CrSe2 (P-3m1, trigonal), double counting: fixed, kelvin: 600 by PBEsol+DMFT at 600 K with a fixed double counting → magnetic-ion contribution to the states at the poorer edge of the DMFT gap (0 if there is no gap or a wide band sets it) 0.00 %